Simulation summary

Compound, Space group, Case, Theory, Remark, Result
Si (elemental silicon), -, "carbon–zinc defect pair (C_i–Zn_Si), total magnetic moment 1 μB for q = -1 and 0 μB for q = -2, metastable configuration at q = -1", HSE06, "the same atoms are lower as another defect; such barriers missed their lab check, and real ones can be far lower", "classical electron capture barrier at charge -1 from the configuration coordinate diagram 0.00 eV; Marcus-theory energy barrier to electron capture, initial charge -1 0.00 eV; Marcus-theory energy barrier to hole capture, initial charge -2 2.03 eV"
GaAs (gallium monoarsenide), -, "vacancy–silicon defect pair (Vac_As–Si_As), total magnetic moment 1 μB for q = -1 and 0 μB for q = -2, metastable configuration at q = -1", DD-r2SCAN, "one charge is never the lowest (negative U); the pair isn't bound at some charges; one vibration describes it poorly; such barriers missed their lab check, and real ones can be far lower", "classical electron capture barrier at charge -1 from the configuration coordinate diagram 0.04 eV; Marcus-theory energy barrier to electron capture, initial charge -1 0.02 eV; Marcus-theory energy barrier to hole capture, initial charge -2 0.12 eV"
monoclinic gallium sesquioxide, -, "hydrogen–nitrogen defect pair (H_i–N_O), O site with 3 Ga ligands, mean bond length 1.91 Å, net spin moment 1 μB when the charge is +3 and 0 μB when it is +2, metastable geometry at charge +2", DD-r2SCAN, "the pair isn't bound at some charges; such barriers missed their lab check, and real ones can be far lower", "classical electron capture barrier at charge +3 from the configuration coordinate diagram 0.40 eV; Marcus-theory energy barrier to electron capture, initial charge +3 0.18 eV"
Si2N2O, Cmc21, "Fe on Si's site, net spin 5 μB at charge -1 and 4 μB at charge -2", HSE06, "such barriers missed their lab check, and real ones can be far lower", "classical electron capture barrier at charge -1 from the configuration coordinate diagram 0.52 eV; Marcus-theory energy barrier to electron capture, initial charge -1 0.45 eV"
4H-carborundum, -, "carbon–sulfur defect pair (C_i–S_C), hexagonal C site, spin moment 0 μB in charge state 0 and 1 μB in charge state -1", r²SCAN, "it has rearranged away from the named sites; such barriers missed their lab check, and real ones can be far lower", classical electron capture barrier at charge 0 from the configuration coordinate diagram 0.07 eV
InGaZnO4 (indium gallium zinc oxide), #10, "vacancy–tin defect pair (Vac_In–Sn_Ga), cation-ordered structure, In site coordinated by 6 O, average distance 2.19 Å, total magnetic moment 1 μB for q = -1 and 0 μB for q = -2", HSE06, "the same atoms are lower as another defect; such barriers missed their lab check, and real ones can be far lower", classical electron capture barrier at charge -1 from the configuration coordinate diagram 0.07 eV
cubic yttrium sesquioxide, #206, "aluminum on the yttrium site, Y site type: 6 × O at mean 2.28 Å, spin polarization 2 μB at q = +2 and 1 μB at q = +1", HSE06, "the carrier changes its orbital on the way; the host also self-traps holes; from an extrapolated curve; such barriers missed their lab check, and real ones can be far lower", "classical hole capture barrier at charge +1 from the configuration coordinate diagram 0.05 eV; Marcus-theory energy barrier to hole capture, initial charge +1 0.06 eV"
GaP (gallium monophosphide), -, "tin on the phosphorus site, spin magnetic moments of 2 and 1 μB in charge states +1 and 0, respectively", HSE06, "the spin is unsure; the carrier changes its orbital on the way; from an extrapolated curve; such barriers missed their lab check, and real ones can be far lower", classical hole capture barrier at charge 0 from the configuration coordinate diagram 0.01 eV
ZnO (zinc monoxide), -, "phosphorus on the oxygen site, spin magnetic moments of 1 and 0 μB in charge states +4 and +3, respectively", DD-r2SCAN, "it has rearranged away from the named sites; one charge is never the lowest (negative U); the same atoms are lower as another defect; an unsure charge correction; one vibration describes it poorly; from an extrapolated curve; such barriers missed their lab check, and real ones can be far lower", classical electron capture barrier at charge +4 from the configuration coordinate diagram 0.52 eV
monoclinic hafnium(IV) oxide, -, "oxygen divacancy (Vac_O–Vac_O), O sites with 4 Hf ligands, mean bond length 2.20 Å, and 4 Hf ligands, mean bond length 2.20 Å, net spin moment 0 μB when the charge is -2 and 1 μB when it is -3", HSE06, "the spin is unsure; such barriers missed their lab check, and real ones can be far lower", "classical electron capture barrier at charge -2 from the configuration coordinate diagram 0.09 eV; Marcus-theory energy barrier to electron capture, initial charge -2 0.09 eV"
GaN (gallium mononitride), -, "scandium–fluorine defect pair (Sc_Ga–F_N), spin magnetic moments of 0 and 1 μB in charge states +2 and +1, respectively", HISS, "one charge is never the lowest (negative U); one vibration describes it poorly; from an extrapolated curve; such barriers missed their lab check, and real ones can be far lower", "classical electron capture barrier at charge +2 from the configuration coordinate diagram 0.10 eV; Marcus-theory energy barrier to electron capture, initial charge +2 0.08 eV; Marcus-theory energy barrier to hole capture, initial charge +1 0.36 eV"
m-zirconium(IV) oxide, -, "carbon on the oxygen site, O site type: 3 × Zr at mean 2.09 Å, spin polarization 1 μB at q = +3 and 2 μB at q = +2", r²SCAN, "it has rearranged away from the named sites; one charge is never the lowest (negative U); the spin is unsure; one vibration describes it poorly; from an extrapolated curve; such barriers missed their lab check, and real ones can be far lower", "classical electron capture barrier at charge +3 from the configuration coordinate diagram 0.36 eV; Marcus-theory energy barrier to electron capture, initial charge +3 0.04 eV"